DFT results

Compound, Space group, System, Theory, Separation of the gallium–arsenic neighbours most extended by the load at 12.5% applied tensile strain [Å], Separation of the gallium–arsenic neighbours most extended by the load at 15% applied tensile strain [Å], Separation of the gallium–arsenic neighbours most extended by the load at 17.5% applied tensile strain [Å], Separation of the gallium–arsenic neighbours most extended by the load at 20% applied tensile strain [Å], Separation of the gallium–arsenic neighbours most extended by the load at 22.5% applied tensile strain [Å], Separation of the gallium–arsenic neighbours most extended by the load at 25% applied tensile strain [Å]
GaAs, F-43m, "in tension along [210], other stresses relaxed", r2SCAN meta-GGA, 2.572, 2.603, 2.634, 2.666, 2.698, 2.726